First-principles data

compound & symmetry & system & functional & result \\
\hline
1T-palladium ditelluride & - & +2% strain along [11-20], no Poisson relaxation & DFT-PBEsol & DOS within ~0.2 eV of EF 0.485 states/eV per atom; average Fermi velocity 6.494 10⁵ m/s; strain energy 3.584 meV atom⁻¹; stress along the uniaxial loading direction (positive for tension) 2.407 GPa \\
Li2Al2SeTe3 & C2 & - & CAM-B3LYP & volume per atom 28.3 Å3/atom \\
Ag2BiGaTe4 & I-4 & - & DFT-HSE06 & lowest zone-center optical phonon frequency (negative if imaginary) 26.17 cm^-1 \\
Ag2HfAs2 & No. 164 & - & DFT-r2SCAN & heat of formation -0.37 eV atom⁻¹ \\
TlPS2Se2 & No. 1 & - & DFT-HSE06 & theoretical lowest direct band-gap energy E_dir 2.120 eV \\
Zr3SeTe5 & No. 156 & (0001) plane strained biaxially by +1.6% & r2SCAN+D3(BJ) & volume per atom 30.7 Å3/atom \\
LaYAg2Te4 & No. 4 & - & DFT-HSE06 & mean Y–neighbor distance (9 nearest neighbors) 3.332 Å; mean La–neighbor distance (9 nearest neighbors) 3.381 Å \\
CV2 & No. 164 & - & DFT-HSE06 & DOS within ~0.4 eV of EF 0.347 states/eV per atom \\